DFT results

compound; symmetry; system; theory; remark; result
Ti₂TaNbRu₄; #166; -; LDA; -; density of states within about 0.4 eV of the Fermi energy 1.125 states/eV per atom
TaNb₃; #225; (110) facet, slab thickness = 11.6 Å; PBE; doubtful; density of states within about 0.2 eV of the Fermi energy 1.308 states/eV per atom
Hf₂Ni₃Si₄; #64; (110) facet, slab thickness = 9.6 Å; r2SCAN; -; surface formation energy 2.05 J/m^2
inverse Heusler Fe₂NiSi; -; (110) facet, slab thickness = 7.9 Å; SevenNet-l3i5 (machine-learned potential); -; surface formation energy 1.31 J/m^2
InGaAlAs₃; #44; (010) facet, slab thickness = 4.2 Å; PET-OMat-S (machine-learned potential); -; surface formation energy 0.45 J/m^2
TaS₂; #166; ultrathin sheet, N = 4 layers; optB88-vdW; -; cleavage energy 0.55 J/m^2
NaCuO₂; #12; (010) facet, slab thickness = 8.3 Å; PBEsol; -; calculated minimum direct band gap 0.621 eV
Nb₈Ni₂SnSi; #89; -; BLYP; -; ΔH_f -0.08 eV per atom